nickel beryllium silicide (Ni4Be2Si) (No. 139) was studied in r2SCAN, where its modulus of rigidity equals 94 GPa and its Young's modulus E equals 244 GPa.
MnGeO4 (No. 31) was studied in r2SCAN, where its modulus of rigidity equals 138 GPa and its Young's modulus E equals 349 GPa.